Simulation summary

## amorphous InGaZnO₄ quenched at 3 K/ps, Zn atom (bonded to 4 O; 3.40 Å from the defect) at interstitial H (charge -1; as H on metal; nearest metals Zn at 1.6 Å, Zn at 1.9 Å, In at 2.5 Å, Zn at 2.7 Å and In at 2.8 Å)
LAK on r2SCAN geometries results
remark: such values missed their lab check; a learned potential made the glass; usually not the lowest form at this charge; includes a lasting rearrangement of the glass
⁶⁷Zn quadrupole coupling C_Q (eQV_zz/h): -23.3 MHz

## non-crystalline In–Ga–Zn oxide with [In]:[Ga]:[Zn] = 1:1:4, Zn atom (bonded to 4 O; 3.13 Å from the defect) at interstitial H (charge -1; as H on metal; nearest metals Zn at 1.6 Å, Zn at 2.0 Å, Zn at 2.5 Å, Zn at 2.7 Å and Zn at 3.1 Å)
HSE06 on r2SCAN geometries results
remark: such values missed their lab check; a learned potential made the glass; usually not the lowest form at this charge
⁶⁷Zn quadrupole coupling C_Q (eQV_zz/h): -18.4 MHz